DFT results

tetragonal Au-Pd-Sn compound AuPd$_2$Sn [P4/mmm], in the AuAg$_2$Sn lattice by N12 → ρλ figure of merit for basal-plane transport 14.07 10⁻¹⁶ Ω m², ρλ along the c-axis 8.961 10⁻¹⁶ Ω m²
InGaAlN3 [P3m1] by PBEsol → E$_f$ -0.62 eV/atom
trigonal Al1 C1 N1 Si1 [P3m1], biaxially strained by +1.5% in the (11$\bar{2}$0) plane by HSE06 → calculated E$_g$ (direct) 5.032 eV
La2Pd2ZnHgGa4 [C222] by HISS+SOC → electronic DOS in a window of about ±0.4 eV centered on the Fermi energy 0.450 states/eV per atom